* V4MoAl (No. 123): DFT-HSE06 bulk modulus 194 GPa
* CsNaC2 (Pmmn): DFT (LDA) cell volume per atom 21 Å^3/atom